First-principles data

* ZnMoN2 (R3m, rhombohedral): r²SCAN theoretical direct gap E_g^dir 1.85 eV
* Mn14CoGe (Pm-3m, cubic): r²SCAN modulus of elasticity in shear 47 GPa, Young's modulus E 118 GPa